Calculated properties

HSE06@PBE gives a v_O[0] center (site 1 of 9) in LaYO3 in P1 (simulation box of 30 atoms) a calculated widest gap near the Fermi level of 3.865 eV and a calculated gap between filled and empty levels of 0.989 eV.
HSE06@PBE predicts that CsYO2 in P63/mmc has a calculated widest gap near the Fermi level of 4.434 eV and a calculated gap between filled and empty levels of 4.434 eV.
HSE06 predicts that marcasite FeS2 in Pnnm (ε_biaxial = +2%, strain plane (001)) has a calculated widest gap near the Fermi level of 2.275 eV and a calculated gap between filled and empty levels of 2.275 eV.
PBE predicts that BaCaF4 in R-3m has a calculated widest gap near the Fermi level of 6.289 eV and a calculated gap between filled and empty levels of 6.289 eV.
PBE predicts that In3Al3PAs5 in P3m1 has a calculated widest gap near the Fermi level of 0.508 eV and a calculated gap between filled and empty levels of 0.508 eV.
PBE+D3 gives a Na_K center in KCaCO3F in P-6m2 (1 out of 4) a calculated widest gap near the Fermi level of 4.434 eV and a calculated gap between filled and empty levels of 4.434 eV.
SCAN gives ZnTiAs2S8 in C2 a calculated widest gap near the Fermi level of 0.565 eV and a calculated gap between filled and empty levels of 0.565 eV.
GFN1-xTB (tight binding) predicts that As substituting for S in 2H-MoS2 in P63/mmc (under +1.5% of biaxial strain in the (0001) plane, 1 in 16) has a calculated widest gap near the Fermi level of 0.908 eV and a calculated gap between filled and empty levels of 0.000 eV.